compound  space group  case  functional  remark  Ga 2p core-level binding energy shift from the defect-free crystal [eV]  initial-state contribution to the Ga 2p core-level shift relative to the perfect crystal [eV]  final-state contribution to the Ga 2p core-level shift relative to the perfect crystal [eV]
InGaZnO4  No. 10  Ga antisite on the Zn site neighboring N at the O position, Ga and Zn ordered in rows, charge 0, on the O site with 2 Ga at 1.89 to 1.90 Å and 2 Zn at 1.99 to 2.34 Å, atom: Ga with 4 O at 1.90 to 2.00 Å and 1 N at 2.00 Å, part of the defect  r²SCAN ΔSCF  such values missed their lab check, which had only other elements  -0.28  -0.19  -0.09